{"compound": "Ge2O8SnTi", "space_group": "Immm, #71", "method": "SCAN", "remark": "doubtful: it includes the strain energy of another functional's geometry", "excess enthalpy over a mechanical mixture of Cmmm SnGeO4 and Cmmm TiGeO4 [meV per atom]": 17.07}